DFT results

Formula; Symmetry; System; Method; Result
Cu4TlS3; P4/mmm; neutral copper self-interstitial (Cu_{i}), 32-atom simulation cell; HISS; N(E) within ~0.4 eV of E_F 0.306 states/eV per atom
CuAl3; R-3m; mercury substituting for aluminum (HgAl) (site 1 of 4), sublattice concentration 1/24; OFR2; N(E) within ~0.4 eV of E_F 0.366 states/eV per atom
ordered FeIr2Ga0.5Al0.5; P4/mmm; neutral iron-on-aluminum antisite defect (FeAl), 32-atom simulation cell; DFT (PBEsol); "N(E) within ~0.4 eV of E_F 0.733 states/eV per atom; spin polarization ratio near the Fermi energy -47.37 %; total spin moment m_s of the cell 37.16 Bohr magnetons; maximum site-projected spin moment 3.142 Bohr magnetons"
Ca4LaY3Te7S; C2/m; middle dopant pair; DFT (r2SCAN); "N(E) within ~0.4 eV of E_F 0.436 states/eV per atom; pairwise interaction energy ΔE_int (positive = repulsive) 0.223 eV"